formula  symmetry  case  theory  remark  result
Ge2Te3  -  Al substituting for Ge (4-fold site) in a sheet, 6.25% Al  r²SCAN  -  N(E) within ~0.4 eV of EF 0.415 states/eV per atom
Pd2AuSi4  R-3m  -  LDA  -  N(E) within ~0.4 eV of EF 0.318 states/eV per atom
PdPt2Se3Te3  P31m  -  r²SCAN  -  N(E) within ~0.4 eV of EF 0.316 states/eV per atom
Au2NSr4  I4/mmm  neutral V_N, 35 atoms per supercell  HSE12s  -  N(E) within ~0.4 eV of EF 0.409 states/eV per atom
Mg4RhPd2Au  R-3m  neutral Au-on-Rh antisite, 32-atom cell  PBEsol  -  N(E) within ~0.4 eV of EF 0.364 states/eV per atom
Mo2SSe7TiW  P1  distant pair  GFN1-xTB (tight binding)  doubtful: it relaxed to a cell whose proportions differ from the given one's by over 8%  N(E) within ~0.4 eV of EF 0.474 states/eV per atom; energy of the pair relative to the two isolated defects 0.083 eV
AgAu2CuGe8P8  P2  -  r²SCAN  -  N(E) within ~0.4 eV of EF 0.306 states/eV per atom
CaCo2SiP  I4mm  neutral Si vacancy, 25-atom cell  LDA  -  N(E) within ~0.4 eV of EF 0.624 states/eV per atom